the Y-Pt-Sn compound YPt2Sn (#194) (+3% uniaxial strain parallel to [1-100]) was studied in MS-PBEl, where its calculated band gap equals 0.00 eV. Cd3SbCl3 (#221) (at the lattice parameters of Cd3SbBr3) was studied in r2SCAN, where its bulk elastic modulus equals 33 GPa. Within r2SCAN, the Pd-In-Sn compound Pd3InSn2 (#187) (under 1 GPa) is found to have a lattice constant a of 5.604 Å, a c lattice constant of 4.484 Å, a ρ of 9.143 g/cm^3, a mean nearest-neighbor separation of 2.770 Å, a shortest Sn–neighbor distance in the first coordination shell of 2.762 Å and a longest center-to-vertex distance in the Sn coordination polyhedron of 2.802 Å. CsSiH (#11) was studied in LMBJ, where its CBM effective mass equals 0.39 mₑ. the V-Cr-Ir compound V2CrIr9 (#123) was studied in SevenNet-0 (machine-learned potential), where its ΔH_f equals -0.39 eV atom⁻¹. pentavanadium octasulfide (#12) was studied in PBEsol, where its calculated band gap equals 0.00 eV. ordered Rb0.5K0.5P3 (#124) was studied in HSE06, where its calculated band gap equals 1.71 eV. Nb3VSe8 (niobium vanadium selenide) (#187) was studied in rVV10, where its bulk elastic modulus equals 45 GPa. Within PBEsol, Cu3Ni (P4/mmm) is found to have a density of states within about 0.2 eV of the Fermi energy of 0.580 states/eV per atom and a mean magnitude of the group velocity on the Fermi surface of 4.839 10⁵ m/s. Within WC, Sr2Au3AlGe4 (P-4m2) (+1.6% uniaxial strain along [001], other dimensions held) is found to have a density of states within about 0.2 eV of the Fermi energy of 0.315 states/eV per atom. Within WC, the Hf-Pd-Ag compound HfPdAg (#107) is found to have a density of states within about 0.2 eV of the Fermi energy of 0.374 states/eV per atom and a mean magnitude of the group velocity on the Fermi surface of 5.283 10⁵ m/s. Within rVV10, C12H8AuN5O3 (#5) is found to have a CBM effective mass of 3.87 mₑ. Fr2KInCl6 (francium potassium indium chloride) (#225) was studied in PBEsol, where its isotropic shear modulus μ (Hill approximation) equals 8.08 GPa, its isotropic Young's modulus in the Voigt–Reuss–Hill (VRH) scheme equals 21.22 GPa, its stiffness matrix element C11 equals 42.02 GPa, its stiffness matrix element C12 equals 7.45 GPa and its stiffness matrix element C44 equals 4.58 GPa. Within PET-MAD-S 1.6 (machine-learned potential), AgHg2InSe4 (silver mercury indium selenide) (#1) is found to have an average volume per atom of 28.8 Å^3/atom. Within r2SCAN, ScHfTaO6 (P-31c) (-0.75% biaxial strain in the (0001) plane) is found to have a strain energy per atom of 1.878 meV/atom and a mean biaxial stress (tension positive) of -3.106 GPa. TiHfCN (P4/mmm) was studied in PET-OMAD-S (machine-learned potential), where its isotropic shear modulus μ (Hill approximation) equals 176.2 GPa, its isotropic Young's modulus in the Voigt–Reuss–Hill (VRH) scheme equals 429.1 GPa, its stiffness matrix element C11 equals 500.4 GPa, its stiffness matrix element C12 equals 188.7 GPa, its stiffness matrix element C13 equals 94.58 GPa and its stiffness matrix element C33 equals 527.7 GPa. the Fe-Ni-Pb compound Fe2NiPb (#123) was studied in PBEsol, where its stiffness matrix element C12 equals 176.2 GPa, its stiffness matrix element C13 equals 101.6 GPa, its stiffness matrix element C33 equals 208.5 GPa, its stiffness matrix element C44 equals 64.95 GPa, its maximum local spin moment equals 2.432 μB and its polycrystalline Poisson's ratio ν (Hill average) equals 0.360. Within PBEsol, Mg2Cd3S4Se (#119) is found to have a bulk elastic modulus of 58 GPa. Bi2Ge2O7 (#227) (+1.2% uniaxial strain parallel to [001]) was studied in PET-OMAD-S+D3(BJ) (machine-learned potential), where its strain energy per atom equals 1.126 meV/atom and its stress along the uniaxial loading direction (positive for tension) equals 2.554 GPa. Within PBEsol, BaPbZr2O6 (barium lead zirconium oxide) (#38) (remark: doubtful) is found to have a directionally averaged hole effective mass (harmonic mean) of 1.624 mₑ. triplatinum tetroxide (#223) was studied in PBEsol, where its density of states within about 0.4 eV of the Fermi energy equals 0.670 states/eV per atom. Within r2SCAN, Ti5Ga6 (Cmmm) is found to have a density of states within about 0.4 eV of the Fermi energy of 0.624 states/eV per atom. the Y-Pd-Al compound YPd5Al2 (#139) was studied in PBEsol, where its average volume per atom equals 15.4 Å^3/atom. SrCu2O2 (strontium copper oxide) (#141) (+2% biaxial strain parallel to (100)) was studied in LDA (remark: doubtful: the result may owe much to the strain of another method's geometry), where its CBM effective mass equals 1.33 mₑ.